According to hybrid DFT (HSE06), inverse spinel FeGa<sub>2</sub>O<sub>4</sub> (Imma, #74) has an average volume per atom of 10.4 Å^3/atom.
According to the study of adsorption in HSE06 (starting from r2SCAN's structures), the (112) face of tetragonal intermetallic Rh<sub>2</sub>HfAl (I4/mmm, #139) has a H adsorption energy (HSE06) of -0.68 eV, a S adsorption energy (HSE06) of -1.951 eV and a HSE06 adsorption energy of H relative to that of S of 1.27 eV.
At the r2SCAN, quasi-harmonic to first order level, GdNiIn5 (P4/mmm) shows a direction-averaged linear expansion coefficient α<sub>L</sub>(300 K) computed with the r2SCAN functional of 16.5 10⁻⁶/K, an average linear thermal expansion coefficient from 300 to 1000 K calculated with r2SCAN of 17.0 10⁻⁶/K, a thermodynamic Gruneisen parameter γ<sub>th</sub> at room temperature from the r2SCAN meta-GGA of 1.89 and a r2SCAN thermal pressure coefficient at room temperature of 3.42 MPa/K.
At the hybrid DFT (HSE06) level, rhombohedral lithium hafnium tungsten oxide (Li<sub>2</sub>HfWO<sub>6</sub>) (R3, #146) shows a theoretical min. direct gap of 4.82 eV, a ρ of 7.38 g/cm³ and a formation energy with respect to competing phases of 65 meV atom⁻¹.
At the DFT (r2SCAN) level, the (30-32) surface of Bi2FeO6 (P321) shows an E<sub>surf</sub> of 0.59 J/m².
According to DFT (r2SCAN), tetragonal cadmium beryllium sulfide (Cd<sub>4</sub>BeS<sub>5</sub>) (I-4, #82) has a modulus of rigidity (G) of 23 GPa and a Young modulus of 62 GPa.
At the r2SCAN+rVV10 level, the (10-14) face of rhombohedral intermetallic Na<sub>2</sub>Ba<sub>2</sub>Mg<sub>15</sub> (R-3m, #166) shows an E<sub>surf</sub> of 0.77 J/m².
According to r2SCAN+rVV10, tetragonal magnesium vanadium rhodium boride (Mg<sub>2</sub>VRh<sub>5</sub>B<sub>2</sub>) (P4/mbm, #127) has a bulk modulus B of 214 GPa.
At the DFT (r2SCAN) level, Sr4Al6MoO16 (I-4m2) shows a ρ of 3.38 g/cm³, a formation energy with respect to competing phases of 9 meV atom⁻¹ and a cohesive energy per atom of 6.15 eV/atom.
At the DFT (r2SCAN) level, orthorhombic intermetallic SrCaSn (Pnma, #62) shows a separation ΔE between the top valence band and the next lower band at the hole band edge of 0.39 eV.
According to r2SCAN+rVV10, Sr2Ag2Sn3 (Cmcm) has a ρ of 6.53 g/cm³, a formation energy with respect to competing phases of 6 meV atom⁻¹, a cohesive energy per atom of 3.47 eV/atom and an electronic DOS g(E<sub>F</sub>) of 0.36 per eV per atom.
According to r2SCAN+rVV10, TlSbCl4 (P21/c) has a ρ of 4.61 g/cm³, a formation energy with respect to competing phases of 6 meV atom⁻¹ and a cohesive energy per atom of 2.86 eV/atom.
According to DFT (r2SCAN), Dy2Pt3Si5 (Ibam) has an average volume per atom of 16.9 Å^3/atom.
According to DFT (r2SCAN), monoclinic lithium samarium oxide (LiSmO<sub>2</sub>) (P2<sub>1</sub>/c, #14) has a lowest formation energy of an A<sub>B</sub> + B<sub>A</sub> antisite defect pair of 2.21 eV.
According to r2SCAN+U, scaled to measurement, orthorhombic lithium magnesium vanadium oxide (LiMgVO<sub>4</sub>) (Cmcm, #63) (remark: relaxed in a mixed state, so perhaps too high) has a Mn²⁺ luminescence energy from r2SCAN+U of 1.84 eV.
According to hybrid DFT (HSE06), trigonal H2 Sr2 Te1 (P-3m1, #164) has an enthalpy of formation of -1.07 eV/atom.
At the r2SCAN+rVV10 level, tetragonal As4 Cd2 Ge1 Si1 (I-4, #82) shows a surface energy of the most stable facet and termination of 0.71 J/m².
At the r2SCAN, against HSE06's band edges level, the point defect Ru<sub>Nb</sub> in rhombohedral lithium tantalum niobium oxide (Li<sub>4</sub>TaNb<sub>3</sub>O<sub>12</sub>) (R3, #146) shows a donor ionisation energy (E<sub>C</sub> − E<sub>D</sub>) of 3.37 eV, a defect acceptor level above the valence band edge of 3.09 eV, a depth of the defect's deepest level from the nearer band edge of 1.94 eV, a defect-related photoluminescence (PL) peak energy of 2.33 eV and a classical capture barrier of 1.78 eV.
According to DFT (r2SCAN), the (211) face of tetragonal intermetallic MgZrAl<sub>2</sub> (P4/mmm, #123) has an E<sub>surf</sub> of 1.60 J/m².
According to r2SCAN+rVV10, rhombohedral Cd1 In4 P4 Se1 (R3m, #160) has a modulus of rigidity (G) of 29 GPa and a Young modulus of 76 GPa.
According to DFT (PBEsol), La8Hf15Ir16Cu (P-4m2) has an average volume per atom of 21.6 Å^3/atom.
According to DFT (r2SCAN), the (100) face of monoclinic O5 Se1 Y2 (P2<sub>1</sub>/c, #14) has an E<sub>surf</sub> of 0.52 J/m².
At the r2SCAN+rVV10 level, orthorhombic F2 O2 W1 (Pmc2<sub>1</sub>, #26) shows an average volume per atom of 19.2 Å^3/atom.
At the DFT (r2SCAN) level, HfTi2N (P63/mmc) shows a total magnetic moment per atom of 0.00 μB/atom.